GaN, Nb dopant on a Ga site, charge 0, spin 1, about C3v symmetry, nucleus: Nb with 4 N at 2.06 to 2.16 Å, part of the defect and with the most spin by r2SCAN on HSE06 geometries (remark: transition-metal guests' couplings missed their lab check; much of the isotropic part may be the PAW potential's error; the PAW potential put a test molecule's isotropic part far off; the orbital term is left out, and may be large; in a test radical the isotropic part was over 25% off the all-electron value) -> ⁹³Nb isotropic hyperfine coupling constant -199 MHz
cubic diamond (C), Nb substitutional, charge -1, spin 1, about Td symmetry, nucleus: Nb with 12 C at 1.90 to 2.59 Å, part of the defect and with the most spin by r2SCAN on HSE06 geometries (remark: transition-metal guests' couplings missed their lab check; much of the isotropic part may be the PAW potential's error; the PAW potential put a test molecule's isotropic part far off; the orbital term is left out, and may be large; in a test radical the isotropic part was over 25% off the all-electron value) -> ⁹³Nb isotropic hyperfine coupling constant -122 MHz
baddeleyite-type HfO2, complex of interstitial O and a Nb dopant on a Hf site, charge 0, spin 1/2, about C1 symmetry, nucleus: Nb with 7 O at 1.93 to 2.33 Å, part of the defect, 3.66 Å from the atom with the most spin by r2SCAN on HSE06 geometries (remark: transition-metal guests' couplings missed their lab check; this charge is never the stable one; in a test radical the isotropic part was over 25% off the all-electron value) -> ⁹³Nb isotropic hyperfine coupling constant 0.30 MHz, axial part (A∥ − A_iso)/2 of the niobium-93 hyperfine tensor 0.38 MHz
monoclinic ZrO2, complex of a Sc dopant on a Zr site and a Nb dopant on a Zr site, charge +1, spin 1/2, about C1 symmetry, nucleus: Nb with 7 O at 1.87 to 2.32 Å, part of the defect, 4.27 Å from the atom with the most spin by PBEsol on HSE06 geometries (remark: transition-metal guests' couplings missed their lab check; a lower, rearranged state exists) -> ⁹³Nb isotropic hyperfine coupling constant -1.11 MHz, axial part (A∥ − A_iso)/2 of the niobium-93 hyperfine tensor -0.09 MHz